Calculated properties

Compound & Space group & Method & Result \\
\hline
La$_2$O$_9$SiTi$_2$ & C2/m, no. 12 & DFT-r2SCAN & closest Si–O contact distance 1.59 Å; closest Ti–O contact distance 1.88 Å; closest La–O contact distance 2.27 Å \\
CaNb$_3$O$_8$ & Cm, no. 8 & DFT-r2SCAN & closest Nb–O contact distance 1.76 Å; closest Ca–O contact distance 2.18 Å \\
Cl$_5$K$_2$Pr & Pnma, no. 62 & r2SCAN+rVV10 & closest Pr–Cl contact distance 2.78 Å; closest K–Cl contact distance 3.13 Å \\
Dy$_3$GaS$_6$ & Cmc2$_1$, no. 36 & DFT-r2SCAN & closest Ga–S contact distance 2.26 Å; closest Dy–S contact distance 2.67 Å \\
Cl$_{12}$NiSc$_7$ & R$\bar{3}$, no. 148 & DFT-r2SCAN & closest Ni–Sc contact distance 2.41 Å; closest Sc–Cl contact distance 2.57 Å \\
LaO$_3$Tm & Pnma, no. 62 & DFT-r2SCAN & closest Tm–O contact distance 2.20 Å; closest La–O contact distance 2.37 Å \\
P$_3$Sr & C2/m, no. 12 & DFT-r2SCAN & nearest-neighbour P–P distance 2.18 Å; closest Sr–P contact distance 3.07 Å \\
ZnNi9O10 & P-1 & r2SCAN+U & closest Ni–O contact distance 2.08 Å; closest Zn–O contact distance 2.11 Å \\
zeta-Mn2N & Pbcn & DFT-r2SCAN & closest Mn–N contact distance 1.99 Å \\
F$_6$Mn$_2$Zn & P4$_2$/mnm, no. 136 & r2SCAN+U & closest Zn–F contact distance 2.03 Å; closest Mn–F contact distance 2.10 Å \\
La6Cu6O17 & C2/m & DFT-r2SCAN & closest Cu–O contact distance 1.82 Å; closest La–O contact distance 2.38 Å \\
O$_{11}$Sr$_4$Zr$_4$ & Pm, no. 6 & DFT-r2SCAN & closest Zr–O contact distance 2.07 Å; closest Sr–O contact distance 2.50 Å \\
EuTiO3Cl & C2/m & DFT-r2SCAN & closest Ti–O contact distance 1.84 Å; closest Eu–O contact distance 2.20 Å; closest Eu–Cl contact distance 2.94 Å \\
O$_4$SiV$_2$ & Fd$\bar{3}$m, no. 227 & r2SCAN+U & closest Si–O contact distance 1.65 Å; closest V–O contact distance 2.14 Å \\
CrInO$_6$Sb & P4$_2$nm, no. 102 & r2SCAN+U & closest Cr–O contact distance 1.91 Å; closest Sb–O contact distance 1.97 Å; closest In–O contact distance 2.10 Å \\
SSb$_2$Sn$_2$Te$_4$ & P$\bar{3}$m1, no. 164 & r2SCAN+rVV10 & closest Sn–S contact distance 2.93 Å; closest Sb–Te contact distance 2.99 Å; closest Sn–Te contact distance 3.12 Å \\
LiAsF$_6$·H$_2$O & Imma, no. 74 & DFT-r2SCAN & closest H–O contact distance 0.97 Å; closest As–F contact distance 1.73 Å; closest Li–F contact distance 2.03 Å \\
F$_4$NiSn & P$\bar{1}$, no. 2 & r2SCAN+U & closest Ni–F contact distance 1.99 Å; closest Sn–F contact distance 2.10 Å \\
AgInSeTe & Cc, no. 9 & r2SCAN+rVV10 & closest In–Se contact distance 2.61 Å; closest Ag–Se contact distance 2.63 Å; closest Ag–Te contact distance 2.77 Å \\
Na2PtO2 & Immm & DFT-r2SCAN & closest Pt–O contact distance 2.05 Å; closest Na–O contact distance 2.31 Å \\
β-tungstia & Pbcn, no. 60 & DFT-r2SCAN & closest W–O contact distance 1.76 Å \\
As2Se3 & Pnma & r2SCAN+rVV10 & closest As–Se contact distance 2.39 Å \\
BaCaMgAsP & Cmc21 & r2SCAN+rVV10 & closest Mg–P contact distance 2.57 Å; closest Mg–As contact distance 2.74 Å; closest Ca–P contact distance 2.88 Å; closest Ba–P contact distance 3.26 Å \\
BiCu$_3$S$_4$ & I$\bar{4}$2m, no. 121 & DFT-r2SCAN & closest Cu–S contact distance 2.27 Å; closest Bi–S contact distance 2.63 Å \\
N$_4$Sc$_4$Ti & I4/m, no. 87 & DFT-r2SCAN & closest Sc–N contact distance 2.13 Å; closest Ti–N contact distance 2.14 Å \\
spinel CdIn2O4 & Fd-3m & DFT-r2SCAN & closest In–O contact distance 2.19 Å; closest Cd–O contact distance 2.20 Å \\
PrRu2P2 & I4/mmm & DFT-r2SCAN & closest Ru–P contact distance 2.32 Å; closest Pr–P contact distance 3.22 Å \\
Ba3CaO4 & Amm2 & DFT-r2SCAN & closest Ca–O contact distance 2.24 Å; closest Ba–O contact distance 2.66 Å \\
AsPdZr & P$\bar{6}$2m, no. 189 & DFT-r2SCAN & closest Pd–As contact distance 2.52 Å; closest Zr–As contact distance 2.73 Å \\
Bi$_2$ILuO$_4$ & P4/mmm, no. 123 & DFT-r2SCAN & closest Bi–O contact distance 2.23 Å; closest Lu–O contact distance 2.36 Å; closest Bi–I contact distance 3.64 Å \\
Ag$_8$F$_6$S & R$\bar{3}$, no. 148 & DFT-r2SCAN & closest Ag–F contact distance 2.18 Å; closest Ag–S contact distance 2.43 Å \\
Ta2Se & P4/nmm & r2SCAN+rVV10 & closest Ta–Se contact distance 2.67 Å; nearest-neighbour Ta–Ta distance 2.83 Å \\